formula; symmetry; case; functional; remark; heat of formation [eV per atom]
Sb2Se2Te; -; two-dimensional (2D) nanosheet; PET-OMAD-S+D3(BJ) (machine-learned potential); -; -0.1
TiReS2TeSe; P3m1, #156; (2,2) superlattice; rev-vdW-DF2; -; -0.6
PdPtGeSi; Pm, #6; (1,1) superlattice; r2SCAN; -; -0.5
AgPb; P4/mmm, #123; (1,1) superlattice; SCAN; -; 0.1
TiVMo2N4; P-6m2; 1 + 1 superlattice; PW91; doubtful: it includes the strain energy of another functional's geometry; -0.9
FeCoB2; Pmn21; -; LDA; doubtful: it includes the strain energy of another functional's geometry; -0.5
In2GaAlSb2As2; Pm, #6; (1,1) superlattice; r2SCAN+D3(BJ); doubtful: it includes the strain energy of another functional's geometry; -0.3
B2 LiMg; -; -; r2SCAN; -; -0.1
Ca4AsPO; I4mm, #107; (3,3) superlattice; MACE-MPA-0 (machine-learned potential); -; -1.7
PbHfN2; Ima2, #46; -; PBEsol; doubtful; -0.7
LaGe2; P6/mmm, #191; -; PBE+D3(BJ); doubtful: it includes the strain energy of another functional's geometry; -0.7
Nb2CO; R-3m; -; r2SCAN; doubtful: it includes the strain energy of another functional's geometry; -1.4
NbSiC2; P63mc, #186; -; WC; doubtful: it includes the strain energy of another functional's geometry; 0.1
MoSSe; P-6m2, #187; -; r2SCAN; doubtful: it includes the strain energy of another functional's geometry; -0.9
WTe2; -; two-dimensional (2D) nanosheet; LDA; doubtful: it includes the strain energy of another functional's geometry; 0.0
Mo6SiGe; Pm-3, #200; (1,1) superlattice; LDA; -; -0.3
TaNbCTe; Imm2; -; PBE; -; 0.0
MnFe2Ni; Pmmm; -; PBE; -; 0.1
Nb2TiMoN4; P-3m1, #164; (1,1) superlattice; MACE-MPA-0 (machine-learned potential); -; -1.0
NbMoSSe3; Pmm2; -; LDA; doubtful: it includes the strain energy of another functional's geometry; -0.9
Ta2MoWN4; P-6m2, #187; (2,2) superlattice; r2SCAN; -; -0.8
MgCd3Se4; P-43m; -; PBE; -; -0.8
Zn2SeS; Cm, #8; -; LDA; -; -0.8
BaTaO3; Pm-3m, #221; -; LDA; doubtful: it includes the strain energy of another functional's geometry; -3.3